| Crystal | Symmetry | Case | Functional | Computed direct gap Eg,dir [eV] |
|---|---|---|---|---|
| orthorhombic SiSSe | Ima2 | - | DD-r2SCANH | 4.786 |
| cubic PbTiF6 | Fm-3m | uniaxially strained by +3% along [001], zero transverse strain | HISS | 6.216 |